At the BEEF-vdW (Quantum ESPRESSO, free layers: 2, k points: 12, layers: 4) level, the O/Ru(0001) system at an applied strain of +7% shows an E_ads(O) at 1/4 ML of -3.02 eV and a perpendicular O vibrational frequency at 1/4 ML of 398 cm⁻¹.

According to PET-MAD (a learned potential), the O/Mo(110) system at an applied strain of +6% has an E_ads(O) at 1/4 ML of -5.07 eV, an adsorption energy E_ads of the O added between 1/4 and 1/2 ML of -4.90 eV, a ΔE_ads(O, 1/2 → 1 ML) of -4.36 eV and a perpendicular O vibrational frequency at 1/4 ML of 426 cm⁻¹.

According to r2SCAN (our DFT code, on VASP's structure), selenium replacing silicon at site 2 (surrounded by 2 Ti and 3 Si) in atomic plane 2 of sample 14 of an amorphous Ti₀.₅₀Si₀.₅₀ contact on silicon has a segregation energy with respect to a bulk site of -2.00 eV and a Φ_Bn shift of 0.236 eV.

At the PET-MAD (a learned potential) level, a (10-13) grain boundary in Ru with C in hole 1 and its roomy atom taken out shows a mean segregation energy ΔE_seg per point defect of -0.277 eV, an interfacial energy of the grain boundary of 1.85 J/m² and an excess volume per unit area of 0.601 Å.

According to PET-MAD (a learned potential, unrelaxed), the As dopant occupying void site 1, surrounded by 2 Ti and 4 Si atoms, in the film of amorphous-Ti₀.₅₀Si₀.₅₀-on-Si contact sample 11 has a segregation energy with respect to a bulk site of 0.882 eV.

At the PET-MAD (a learned potential) level, oxygen diffusion via Si⁰–Si¹⁺–O in Si(001)/SiO₂ interface model A (entry 29: d(Si–Si) = 2.37 Å, ∠Si–O–Si = 141°) shows an energy change ΔE of the diffusion jump of 4.61 eV and a migration energy of 5.03 eV.

According to r2SCAN (VASP, relaxed), substitutional Se on Ge site 2 (5 Ti, 2 Ge and 1 Si neighbors) in the amorphous Ti₀.₅₀(Si,Ge)0.50 contact film on Si₀.₅Ge₀.₅ (sample 2) has a segregation energy with respect to a bulk site of -2.20 eV, a Φ_Bn shift of -0.0524 eV and a dopant-induced volume change ΔV of 2.63 Å3.

At the HSE06 (VASP) level, O* on the Os(0001)-supported Re monolayer with +2% applied strain shows an E_ads(O) at 1/4 ML of -3.62 eV and a work function change at 1/4 ML of 0.11 eV.

According to LDA (CP2K, unrelaxed, minimal basis), a Σ3(112) grain boundary in Cu with O in hole 1 has a GB resistance-area product (RA) of 0.8803 fΩ m².

At the kinetic Monte Carlo on r2SCAN (VASP, hop ceiling: 10) level, chemisorbed oxygen on W(110) dosed at 350 K with 100 L of O₂ shows an oxygen coverage of 0.73 ML.

According to PET-MAD (a learned potential), O2 on Ag(111), with oxygen at 1/4 ML has a dissociation barrier of O₂ of 0.75 eV and an E_ads(O₂, dissociative) of 0.0172 eV.

At the PET-MAD (a learned potential) level, Ge migration along the Si⁰-Si³⁺-O path at the Si(110)/SiO₂ interface (model D, entry 28, Si-Si bond length 2.34 Å, Si-O-Si bond angle 139°) shows an energy of formation relative to the atom in the silicon crystal of 3.57 eV and an energy change ΔE of the diffusion jump of 1.58 eV.

According to PET-MAD (a learned potential), the ruthenium (202̄1) grain boundary containing interstitial fluorine (site 1) and interstitial carbon (site 3) has a mean segregation energy ΔE_seg per point defect of -1.24 eV and an excess volume per unit area of 0.659 Å.

At the a tunnelling model on r2SCAN (VASP, relaxed, k points: 4) level, Si-site As at the junction of amorphous Ti₀.₅₀(Si,Ge)0.50 with Si₀.₅Ge₀.₅ (sample no. 9, layer 4, site no. 2, local environment: 1 Ge, 3 Si) shows a log₁₀[ρ_c/(Ω cm²)] of -9.48.

According to PET-MAD (a learned potential), a Σ9(221) grain boundary in Cu with C in hole 1 and S for its tight atom has a mean segregation energy ΔE_seg per point defect of 0.0579 eV, an interfacial energy of the grain boundary of 0.973 J/m² and an excess volume per unit area of 1.15 Å.

At the a tunnelling model on HSE06 with spin–orbit coupling level, substitutional In on Si site 8 of plane 4, with 4 Si nearest neighbors, in wide sample 9 of an amorphous Ti₀.₅₀Si₀.₅₀ contact to Si shows a log₁₀[ρ_c/(Ω cm²)] of -9.08.

According to PET-MAD (a learned potential), the Si atom jump along Si(0)–Si(2+)–O (entry 47, d(Si–Si) = 2.36 Å, θ(Si–O–Si) = 147°) in Si(001)/SiO₂ interface model A has an energy change ΔE of the diffusion jump of -1.12 eV and a migration energy of 0.126 eV.

At the r2SCAN level, a Σ = 3 (112) boundary in elemental copper shows an interfacial energy of the grain boundary of 0.679 J/m², an excess volume per unit area of 0.130 Å and a GB resistance-area product (RA) of 0.1053 fΩ m².

At the PET-MAD (a learned potential, free layers: 2, layers: 4) level, O₂ on the oxygen-precovered (0001) surface of zirconium (1/2 monolayer O) shows a dissociation barrier of O₂ of 0.00 eV and an E_ads(O₂, dissociative) of -13.5 eV.

At the PET-MAD (a learned potential) level, a Σ3 (110) twist boundary in molybdenum with interstitial carbon at position 1 shows a mean segregation energy ΔE_seg per point defect of -0.599 eV, an interfacial energy of the grain boundary of 0.197 J/m² and an excess volume per unit area of 0.217 Å.

According to PET-MAD (a learned potential), a Σ5(210) molybdenum grain boundary with oxygen occupying interstitial position 1 has a mean segregation energy ΔE_seg per point defect of -2.89 eV and an excess volume per unit area of 0.528 Å.

According to PET-OMATPES (a learned potential), a Σ5(310) grain boundary in Co with B in hole 1 and B for its roomy atom has a mean segregation energy ΔE_seg per point defect of -1.26 eV, an interfacial energy of the grain boundary of -0.616 J/m² and an excess volume per unit area of 0.964 Å.

At the PET-MAD (a learned potential) level, O hopping along Sn(for Si⁰)-Si²⁺-CH2(for O) at a Si(001)/SiO2 interface, model A (entry 10: Si-Si 2.37 Å, Si-O-Si 138°) at +2.0% strain shows an energy change ΔE of the diffusion jump of 0.881 eV and a migration energy of 3.22 eV.

At the ωB97M-V (PySCF, def2-TZVPD) level, the insertion of Al(SiH₃) into the H₃Si–SiH₃ bond shows an insertion barrier height of 35.31 kJ mol⁻¹, an energy of reaction of -114.05 kJ mol⁻¹ and a singlet–triplet splitting of the attacking species of 156.07 kJ mol⁻¹.